Calculations on the cesium sodium hydride CsNaH<sub>2</sub> [#129] with r²SCAN + SOC yield a spin splitting of the valence band of 0.00 meV, a k-linear spin-splitting coefficient of the valence band of 0.00 eV Å, a conduction-band spin splitting Δ<sub>c</sub> of 0.00 meV and a conduction-band spin-splitting coefficient α of 0.00 eV Å. Calculations on C<sub>2</sub>H<sub>12</sub>BI<sub>3</sub>N<sub>2</sub> [#11] with r²SCAN + SOC yield a spin splitting of the valence band of 0.00 meV, a k-linear spin-splitting coefficient of the valence band of 0.00 eV Å, a conduction-band spin splitting Δ<sub>c</sub> of 0.00 meV and a conduction-band spin-splitting coefficient α of 0.00 eV Å. Calculations on CaNiO3 [P63mc] with r²SCAN + SOC yield a spin splitting of the valence band of 0.00 meV and a conduction-band spin splitting Δ<sub>c</sub> of 0.00 meV. With r²SCAN + SOC, we obtain for K2BaThSe4 [P2/m] a spin splitting of the valence band of 0.00 meV, a k-linear spin-splitting coefficient of the valence band of 0.00 eV Å, a conduction-band spin splitting Δ<sub>c</sub> of 0.00 meV and a conduction-band spin-splitting coefficient α of 0.00 eV Å. Calculations on trigonal KPaV2O8 [No. 164] with r²SCAN + SOC yield a spin splitting of the valence band of 0.00 meV, a k-linear spin-splitting coefficient of the valence band of 0.00 eV Å, a conduction-band spin splitting Δ<sub>c</sub> of 0.00 meV and a conduction-band spin-splitting coefficient α of 0.00 eV Å. With r²SCAN + SOC, we obtain for Mg(BF<sub>4</sub>)<sub>2</sub> [#12] a spin splitting of the valence band of 0.00 meV, a k-linear spin-splitting coefficient of the valence band of 0.00 eV Å, a conduction-band spin splitting Δ<sub>c</sub> of 0.00 meV and a conduction-band spin-splitting coefficient α of 0.00 eV Å. Calculations on MgIn2SnO6 [R3] with r²SCAN + SOC yield a spin splitting of the valence band of 7 meV and a conduction-band spin splitting Δ<sub>c</sub> of 0.00 meV. With r²SCAN + SOC, we obtain for Zn<sub>2</sub>OSe [#122] a spin splitting of the valence band of 28 meV, a k-linear spin-splitting coefficient of the valence band of 0.11 eV Å and a conduction-band spin splitting Δ<sub>c</sub> of 0.00 meV. With r²SCAN + SOC, we obtain for BaZn(CN<sub>2</sub>)<sub>2</sub> [#61] a spin splitting of the valence band of 0.00 meV, a k-linear spin-splitting coefficient of the valence band of 0.00 eV Å, a conduction-band spin splitting Δ<sub>c</sub> of 0.00 meV and a conduction-band spin-splitting coefficient α of 0.00 eV Å. With r²SCAN + SOC, we obtain for the lithium niobium selenide LiNbSe<sub>3</sub> [#9] a spin splitting of the valence band of 0.00 meV, a k-linear spin-splitting coefficient of the valence band of 0.06 eV Å and a conduction-band spin splitting Δ<sub>c</sub> of 15 meV. Calculations on InPO<sub>3</sub> [#114] with r²SCAN + SOC yield a spin splitting of the valence band of 0.00 meV and a conduction-band spin splitting Δ<sub>c</sub> of 9 meV. With r²SCAN + SOC, we obtain for Ag<sub>2</sub>(NO<sub>3</sub>)Cl [#62] a spin splitting of the valence band of 0.00 meV, a k-linear spin-splitting coefficient of the valence band of 0.00 eV Å, a conduction-band spin splitting Δ<sub>c</sub> of 0.00 meV and a conduction-band spin-splitting coefficient α of 0.00 eV Å. Calculations on CsTl2TaO4 [Imm2] with r²SCAN + SOC yield a spin splitting of the valence band of 4 meV, a k-linear spin-splitting coefficient of the valence band of 0.17 eV Å, a conduction-band spin splitting Δ<sub>c</sub> of 0.00 meV and a conduction-band spin-splitting coefficient α of 0.11 eV Å. Calculations on Cd<sub>3</sub>SnS<sub>2</sub>F<sub>6</sub> [#12] with r²SCAN + SOC yield a spin splitting of the valence band of 0.00 meV, a k-linear spin-splitting coefficient of the valence band of 0.00 eV Å, a conduction-band spin splitting Δ<sub>c</sub> of 0.00 meV and a conduction-band spin-splitting coefficient α of 0.00 eV Å. With r²SCAN + SOC, we obtain for Ce<sub>2</sub>N<sub>2</sub>Se [#194] a spin splitting of the valence band of 0.00 meV, a k-linear spin-splitting coefficient of the valence band of 0.00 eV Å, a conduction-band spin splitting Δ<sub>c</sub> of 0.00 meV and a conduction-band spin-splitting coefficient α of 0.00 eV Å. Calculations on the rubidium silver vanadium sulfide RbAg<sub>2</sub>VS<sub>4</sub> [#40] with r²SCAN + SOC yield a spin splitting of the valence band of 12 meV and a conduction-band spin splitting Δ<sub>c</sub> of 0.00 meV.